wurtzite aluminum nitride in P6_3mc, no. 186, substitutional Be on the Al site adjacent to substitutional Be on the Al site, charge -1, spin 1/2, about Cs symmetry, nucleus: Be with 3 N at 1.71 to 1.73 Å, part of the defect, 2.6 Å from the atom with the most spin | DD-PBE0 on HSE06 geometries | ⁹Be isotropic hyperfine interaction constant a: 1.52 MHz | ⁹Be dipolar HFC constant A_dip (A∥ = A_iso + 2A_dip): -0.67 MHz | quadrupole interaction constant eQV_zz/h for ⁹Be: 2.00 MHz | local spin population from Voronoi analysis: 0.013 electrons